At the a fit to the RPA's screening (on r²SCAN's bands) level, Zn8In3Ga5O20 (space group P63/mmc) shows an inverse range of the screening of 1.39 Å⁻¹.
At the r²SCAN+rVV10 level, a (110) slab of zincblende AlP (space group F-43m, cubic) (atoms: as cut) shows a semilocal ionisation energy of 5.34 eV and a semilocal electron affinity of 3.47 eV.
According to r2SCAN, a (100) slab of CaPbSiO5 (space group C2/c, monoclinic) has a surface energy of 0.67 J/m².
At the r²SCAN+rVV10 level, EuBi17Sb6Se35Br (space group Pm, monoclinic) (remark: the magnetic order is undecided) shows a net moment of 0.11 μB per atom.
According to r2SCAN, Sc6Cu6Be14Zn3 (space group R-3m, rhombohedral) has a shear modulus of 87 GPa and a Young's modulus of 207 GPa.
According to r2SCAN, a neutral S-site vacancy in Ba4W3S7 (space group Fm-3m, cubic) has a change of the net moment by a vacancy of 0.00 μB.
At the G0W0@r²SCAN level, Li4BeO3 (space group Cccm, orthorhombic) shows a least direct gap by G0W0 from r2SCAN of 8.75 eV and an excess of the least direct gap over the band gap by G0W0 from r2SCAN of 0.00 eV.
According to r²SCAN+rVV10, AgInGa4Se8 (space group P1, triclinic) has an energy of formation of -0.64 eV per atom.
At the PBEsol level, CsTi4Mo6In4 (space group P4/mmm, tetragonal) shows a bulk modulus of 61 GPa.
At the HSE06 level, Tl2Sr11Zn23O36 (space group Pm) shows an energy of formation of -1.80 eV per atom.
At the PBE0 level, CaHfTa2O8 (space group P2) shows a calculated least direct gap of 6.62 eV, a density of 7.92 g/cm³ and an energy above competing phases of 33 meV/atom.
At the PBEsol level, Pt6Al3Ge2Si (space group P21) shows a net moment of 0.00 μB per atom.
According to r2SCAN, Co4Sc3Cr2V3O16 (space group P1) has a density of 4.80 g/cm³, an energy above competing phases of 67 meV/atom and a cohesive energy of 5.96 eV/atom.
According to r²SCAN+rVV10, a (11-22) slab of InSb2Se3S3 (space group P-3m1, trigonal) has a surface energy of 0.40 J/m².
According to r²SCAN+D4, Li2UN2 (space group P-3m1) has a bulk modulus of 127 GPa.
At the r²SCAN+rVV10 level, AcBr3 (space group P6_3/m, hexagonal) shows an energy of formation of -2.39 eV per atom.